Computed values

Mg2VO4 (space group I41/amd) | HSE06 with independent particles, at long wavelengths | long-wavelength birefringence in the independent-particle approximation with HSE06 bands: 0.003 | long-wavelength refractive index (HSE06-IPA): 1.90
wurtz-stannite ZnCu₂SiS₄ | HSE06 with independent particles, at long wavelengths | long-wavelength birefringence in the independent-particle approximation with HSE06 bands: 0.057 | long-wavelength refractive index (HSE06-IPA): 2.40
V₃PaO₆ (space group R3) | HSE06 with independent particles, at long wavelengths | long-wavelength birefringence in the independent-particle approximation with HSE06 bands: 0.433 | long-wavelength refractive index (HSE06-IPA): 2.53
MoKCs₂Cl₆ (space group Fm3̄m) | HSE06 with independent particles, at long wavelengths | long-wavelength birefringence in the independent-particle approximation with HSE06 bands: 0.001 | long-wavelength refractive index (HSE06-IPA): 1.68
Cu₂GeTeSe₂ (space group Cmc2₁) | HSE06 with independent particles, at long wavelengths | long-wavelength birefringence in the independent-particle approximation with HSE06 bands: 0.043 | long-wavelength refractive index (HSE06-IPA): 3.08
3R-InCuO₂ | HSE06 with independent particles, at long wavelengths | long-wavelength birefringence in the independent-particle approximation with HSE06 bands: 0.158 | long-wavelength refractive index (HSE06-IPA): 2.02
monoclinic ZrO2 (space group P21/c) | HSE06 with independent particles, at long wavelengths | long-wavelength birefringence in the independent-particle approximation with HSE06 bands: 0.075 | long-wavelength refractive index (HSE06-IPA): 2.07 [lab value: size of the birefringence 0.07 (baddeleyite, single crystal, at 589 nm), refractive index 2.19 (baddeleyite, mineral, biaxial)]
RbSnTe3 (space group P-1) | HSE06 with independent particles, at long wavelengths | long-wavelength birefringence in the independent-particle approximation with HSE06 bands: 0.518 | long-wavelength refractive index (HSE06-IPA): 2.86
MnBaAsF (space group P4/nmm) | HSE06 with independent particles, at long wavelengths | long-wavelength birefringence in the independent-particle approximation with HSE06 bands: 0.214 | long-wavelength refractive index (HSE06-IPA): 2.49
GaPrO₃ (space group Pnma) | HSE06 with independent particles, at long wavelengths | long-wavelength birefringence in the independent-particle approximation with HSE06 bands: 0.031 | long-wavelength refractive index (HSE06-IPA): 2.01
Zr₂Gd₂O₇ (space group Fd3̄m) | HSE06 with independent particles, at long wavelengths | long-wavelength birefringence in the independent-particle approximation with HSE06 bands: 0.000 | long-wavelength refractive index (HSE06-IPA): 1.99
CoSeCl (space group C2/m) | HSE06 with independent particles, at long wavelengths | long-wavelength birefringence in the independent-particle approximation with HSE06 bands: 0.279 | long-wavelength refractive index (HSE06-IPA): 2.69